Calculated properties

MoAsI [#187]
functional: DFT (r2SCAN)
DOS near EF (about ±0.2 eV): 1.012 states/eV per atom

Ti6IrAu [#200]
functional: WC
DOS near EF (about ±0.2 eV): 1.221 states/eV per atom